- Ba3SrN4Br2 (P1): r2SCAN+rVV10 average DOS within approximately ±0.2 eV of the Fermi level 0.459 states/eV per atom
- tetragonal ordered Zr₂.₅Ti₀.₅Sn (I4/mmm), [001]–[110] shear strain: +3%: r2SCAN average DOS within approximately ±0.2 eV of the Fermi level 1.122 states/eV per atom, strain energy 4.876 meV per atom, shear stress σ_s 2.385 GPa
- orthorhombic CuRhRuTa (Pmmm): PBEsol average DOS within approximately ±0.2 eV of the Fermi level 0.915 states/eV per atom, avg. Fermi velocity v_F 2.762 10⁵ m/s, Voigt–Reuss–Hill shear modulus 109.3 GPa, Hill Young's modulus E_H 287.7 GPa, ħω_p (directional average) 4.411 eV, direction-averaged ρλ 9.043 10⁻¹⁶ Ω m²
- orthorhombic CoLaC₂ (Amm2): HSE06 average DOS within approximately ±0.2 eV of the Fermi level 0.095 states/eV per atom
- tetragonal MoW₂ (P4/mmm): PBEsol average DOS within approximately ±0.2 eV of the Fermi level 0.512 states/eV per atom, ħω_p (directional average) 7.735 eV, ħω_p,ab 7.701 eV, free-carrier plasma energy in the c direction 7.804 eV, direction-averaged ρλ 7.214 10⁻¹⁶ Ω m², basal-plane ρλ 7.368 10⁻¹⁶ Ω m²
- tetragonal Cu₂Al₃ (I4/mmm), pressure: 4 GPa: AM05 average DOS within approximately ±0.2 eV of the Fermi level 0.338 states/eV per atom
- tetragonal RhCoZr₂ (P4/mmm): LAK average DOS within approximately ±0.2 eV of the Fermi level 0.667 states/eV per atom, avg. Fermi velocity v_F 4.165 10⁵ m/s, spin polarization P close to the Fermi level 29.24 %, maximum site-projected spin moment 1.775 μ_B
- Mo4Ru (I4/m): r2SCAN+SOC average DOS within approximately ±0.2 eV of the Fermi level 0.911 states/eV per atom
- tetragonal NiTaTi₂ (P4/mmm), lattice fixed to that of Ti₂MoNi: r2SCAN average DOS within approximately ±0.2 eV of the Fermi level 1.095 states/eV per atom, avg. Fermi velocity v_F 3.536 10⁵ m/s
- cubic GaRh (Pm-3m), lattice fixed to that of CoGa: HSE06 average DOS within approximately ±0.2 eV of the Fermi level 0.183 states/eV per atom, avg. Fermi velocity v_F 7.816 10⁵ m/s
- rhombohedral InAuSe₂ (R3m), lattice fixed to that of TlInSe₂: PBEsol average DOS within approximately ±0.2 eV of the Fermi level 0.334 states/eV per atom, avg. Fermi velocity v_F 4.946 10⁵ m/s
- ZrTa2Si2 (P4/mbm): BEEF-vdW average DOS within approximately ±0.2 eV of the Fermi level 0.247 states/eV per atom
- rhombohedral Co₃MoSi₄ (R3): LDA average DOS within approximately ±0.2 eV of the Fermi level 0.727 states/eV per atom
- hexagonal Zn₃RuPt₂Zr₃ (P-62m): PBEsol average DOS within approximately ±0.2 eV of the Fermi level 0.737 states/eV per atom, Voigt–Reuss–Hill shear modulus 49.57 GPa, Hill Young's modulus E_H 134.8 GPa, elastic tensor component C11 249.6 GPa, elastic tensor component C12 143.4 GPa, elastic tensor component C13 137.4 GPa
- rhombohedral Cu₂MgSr (R-3m): r2SCAN+SOC average DOS within approximately ±0.2 eV of the Fermi level 0.465 states/eV per atom, avg. Fermi velocity v_F 7.131 10⁵ m/s
- SrCuO2 (Cmcm): optPBE-vdW (remark: doubtful: a missing or small moment may come from starting with too little spin, or none) average DOS within approximately ±0.2 eV of the Fermi level 0.183 states/eV per atom
- tetragonal Mo₂LaSi₂N (I4/mmm): r2SCAN+D3(BJ) average DOS within approximately ±0.2 eV of the Fermi level 0.317 states/eV per atom
- CrB-type NbB (Cmcm), [001]–[010] shear strain: +4.5%: r2SCAN average DOS within approximately ±0.2 eV of the Fermi level 0.229 states/eV per atom, avg. Fermi velocity v_F 6.124 10⁵ m/s, strain energy 14.46 meV per atom, shear stress σ_s 8.947 GPa
- tetragonal RuW₂Ta₂ (I4/mmm): vdW-DF2 average DOS within approximately ±0.2 eV of the Fermi level 0.827 states/eV per atom
- orthorhombic NbHfSi (Ima2): LDA average DOS within approximately ±0.2 eV of the Fermi level 0.594 states/eV per atom
- orthorhombic PdPtRhHf (Pmmm): LDA (VWN) average DOS within approximately ±0.2 eV of the Fermi level 0.754 states/eV per atom, avg. Fermi velocity v_F 3.330 10⁵ m/s
- La2GeSi (Amm2): TPSS average DOS within approximately ±0.2 eV of the Fermi level 0.875 states/eV per atom, avg. Fermi velocity v_F 3.033 10⁵ m/s
- tetragonal AlRu₂P (P4/mmm): vdW-DF2 average DOS within approximately ±0.2 eV of the Fermi level 0.219 states/eV per atom, avg. Fermi velocity v_F 7.356 10⁵ m/s, Voigt–Reuss–Hill shear modulus 71.62 GPa, Hill Young's modulus E_H 189.4 GPa, elastic tensor component C11 374.7 GPa, elastic tensor component C12 73.47 GPa
- Cs2ZnF5 (P4/mmm), +2% biaxial strain in the (001) plane, other dimensions held: MS-PBEl (remark: doubtful: the average over energy may be far from the value at the Fermi level itself, and can even change the other way) average DOS within approximately ±0.2 eV of the Fermi level 0.897 states/eV per atom